clean MgO(100) slab, O atom (bonded to C, and to Mg of the surface; O-C 1.16 Å, O-surface Mg 2.35 Å; one of 2 alike) of intact adsorbed W(CO)6, 0.71 nm⁻² coverage; r2SCAN ΔSCF on r2SCAN+rVV10 geometries (remark: its lab check passed, but had no case like this); core-level O 1s binding energy (from the vacuum level of the adsorbate-free surface, calibrated to one measured line): 537.41 eV; core-level O 1s binding-energy shift (relative to the substrate's own line): 3.53 eV; initial-state part of the O 1s shift (relative to the substrate's own line): 3.77 eV; final-state (screening) part of the O 1s shift (relative to the substrate's own line): -0.24 eV
H-terminated Si(111) with one H per top-layer Si atom, etch step (*Si)GeH2(OH) + HF(g) → *SiH + GeH2F(OH)(g) (HF breaking the last Ge-Si back bond), lateral cell area of 1.15 nm²; transition-state theory on ωB97M-V//r2SCAN+rVV10 with a CCSD(T) cluster correction (remark: r2SCAN+rVV10 missed its lab check on barriers); log10 of the rate of crossing the barrier in s⁻¹ (from the gas at 1 Torr, per free site, 25 °C): -26.4; log10 of the rate of crossing the barrier in s⁻¹ (from the gas at 1 Torr, per free site, 250 °C): -14.0; log10 of the rate of crossing the barrier in s⁻¹ (from the gas at 1 Torr, per free site, 600 °C): -7.2; log10 of the rate constant of crossing the barrier in s⁻¹ (from the adsorbed state, 25 °C): -24.0; log10 of the rate constant of crossing the barrier in s⁻¹ (from the adsorbed state, 250 °C): -8.3; log10 of the rate constant of crossing the barrier in s⁻¹ (from the adsorbed state, 600 °C): 0.0
cyclo[C(CH)CCHCHCH]* → cyclo[C(CH)CCCHCH]* + H* on Si-terminated IrSi(011) (b < a < c); optB88-vdW//rev-vdW-DF2 (remark: not checked against measurements); reaction energy (each species adsorbed separately): 0.17 eV
Ruddlesden-Popper Sr3Ti2O7 with 1 Hf for Ti in 2 formula units, stress-free, space group C2, the ideal Ruddlesden-Popper cell's axes a ≤ b; PBEsol (remark: not checked against measurements; its symmetry isn't settled); lattice constant a: 3.918 Å; lattice constant b: 3.918 Å; lattice constant c: 20.544 Å; volume per formula unit: 157.68 Å³; mean bond angle at the anions that join octahedra: 171.2 degrees
calcium–yttrium neutral-atom pair in isolation, lowest electronic state found, relative to the separated-atom limit; scalar-relativistic ωB97M-V (remark: not checked against measurements); interaction energy (0.6 Å apart): 814.8 eV; interaction energy (0.7 Å apart): 507.8 eV; interaction energy (0.8 Å apart): 324.3 eV; interaction energy (0.9 Å apart): 208.7 eV; interaction energy (1 Å apart): 137.6 eV; interaction energy (1.1 Å apart): 93.07 eV
aqueous-phase silicon–nitrogen bond scission by HF in silicon oxynitride modeled as the Si(OSiH3)2(OH)-NHSiH3 cluster, microsolvated by 3 extra waters, 1 mol/L etchant, associative route, not the most favorable path found; ωB97M-V/SMD//B3LYP-D4 (remark: this method missed its lab check; ωB97M-V's Si-N barriers are far below those from measured etch rates); Gibbs energy barrier at 25 °C (largest rise from the reactants or any minimum reached first): 56.3 kJ/mol
gas-phase silylation SiH(N(CH3)2)3 + SiH4 → CH3N(CH3)Si(N(CH3)2)(SiH3)N(CH3)CH3 + H2; ωB97M-V//ωB97X-D3(BJ); Eckart tunneling factor at the highest transition state (100 °C): 5.8; Eckart tunneling factor at the highest transition state (200 °C): 2.5; Eckart tunneling factor at the highest transition state (300 °C): 1.8; Eckart tunneling factor at the highest transition state (400 °C): 1.5
acetic acid adsorbed on bare cubic TaN(100), distorted, coverage 0.65 per nm², intact; r2SCAN+rVV10 (remark: the thin slab distorts; the surface is metastable, as it has a lower form; at best metastable, as a reacted form is lower in r2SCAN+rVV10); deformation energy of the surface: 0.47 eV; deformation energy of the adsorbate: 2.73 eV; interaction energy of the deformed adsorbate and surface: -5.21 eV; nonlocal dispersion term of the adsorption energy: -0.36 eV